First-principles data

compound & case & method & remark & infrared intensity I$_{⊥}$ (per cell, field perpendicular to the surface plane) [km/mol] \\
\hline
otherwise H-terminated Si(001)-2×1 & band of the scissor of GeH2 bonded to two Si (one mode per cell) at the reacting site before the step Cl* + H* → HCl(g) (with both atoms from the first of two neighbouring top atoms that aren't dimerised (SiH-Cl and GeH-H); each site atom also has an outer H), supercell cross-section 2.4 nm² & r2SCAN+rVV10 & not checked against measurements; this method's intensities are noisy on Si and Ge, and weak ones by twofold or more & 14 \\